optB86b-vdW on r2SCAN geometries predicts that Be_Pd in Pd₂Si [P-62m] (the lowest of the inequivalent sites) (remark: not checked against measurements) has a heat of solution of beryllium (references: bulk Be and bulk Pd) of 1.11 eV. DD-r2SCAN gives Hᵢ in 2H-WSe₂ (net spin 0 μB at charge +1 and 1 μB at charge 0) (remark: from an extrapolated curve; such barriers missed their lab check, and real ones can be far lower) a classical barrier to electron trapping by the defect in charge state +1, from configuration-coordinate curves of 0.01 eV, a Marcus barrier for electron capture in charge state +1 of 0.00 eV and a Marcus barrier for hole capture in charge state 0 of 0.73 eV. DD-r2SCAN predicts that Al on C's site in 4H-SiC [P63mc] (on the hexagonal site of C, net spin 2 μB at charge +1 and 1 μB at charge 0) (remark: the same atoms are lower as another defect; the spin is unsure; from an extrapolated curve; such barriers missed their lab check, and real ones can be far lower) has a classical barrier to electron trapping by the defect in charge state +1, from configuration-coordinate curves of 1.64 eV and a height of the crossing point above the initial-state minimum in the configuration coordinate diagram, hole capture at q = 0 of 0.87 eV. r2SCAN+rVV10 gives the reaction 1/2 F2(g) → F(surface) on W(110)-(2×1)-O (0.5 ML, threefold hollow sites) after adsorption of 21.2 F atoms/nm² (1.13 nm² cell) (remark: this method missed its lab check; a rebuilt layer, which a real surface needn't reach) a mean ΔE_rxn from zero up to this coverage of -3.47 eV and a mean differential reaction energy over the coverage step from 14.1 per nm² to this coverage of -3.16 eV.